First-principles data

Compound & Case & Theory & Remark & Result \\
\hline
amorphous SiO$_{2}$ with a surface OH density of 4.1 nm⁻² & etch step (*O)3SiF + HBr(g) → (*O)2SiBrF + *OH (HBr breaking the Si-O back bond), Si site with initial bond lengths Si-F 1.58 Å and Si-O 1.60, 1.61, 1.63 Å, breaking the 1.63 Å bond, 1.45 nm² cell & r2SCAN+rVV10 & one patch of a glass that a learned potential made; one site of one small amorphous model; the reference surface relaxed to a lower form; the surface is metastable, as it has a lower form & change in the cell's outward dipole (with the products adsorbed, from the surface before the step) 0.01 e Å \\
H/Ge(111) at a coverage of one H on every top-layer Ge atom & etch step (*Ge)SiH3 + HCl(g) → *GeH + SiH3Cl(g) (HCl breaking the last Si-Ge back bond), 1.25 nm² surface cell & r2SCAN+rVV10 & - & change in the cell's outward dipole (at the transition state, from the surface before the step) -0.43 e Å; Hirshfeld charge of the reacting Ge atom (at the transition state) 0.07 e; Hirshfeld charge of the reacting Si atom (at the transition state) 0.28 e; Hirshfeld charge of the reacting Cl atom (at the transition state) -0.27 e; Hirshfeld charge of the reacting H atom (at the transition state) -0.03 e; change in the cell's outward dipole (after the step, with any gaseous product gone, from the surface before the step) -0.01 e Å \\